Q: What does PET-OMat-S (machine-learned potential) give for NaAlTe2 (I-42d) (remark: doubtful: it relaxed to a cell whose proportions differ from the given one's by over 8%)?
A: The minimum optical phonon frequency ω_min at the Γ point (imaginary modes negative) is 36.33 cm^-1.